Simulation summary

| Formula | Symmetry | System | Theory | Volume [Å³/atom] |
|---|---|---|---|---|
| orthorhombic H3 K1 Yb1 | Pnma | - | DFT (PBE) | 17.5 |
| LuCuGe | P63mc | no spin | DFT (r2SCAN) | 17.6 |